Calculated properties

Task: estimate the RS-DDH result for Pb$_2$SnBr$_6$ in R-3m (at 3 GPa).
Answer: computed minimum direct band gap 3.045 eV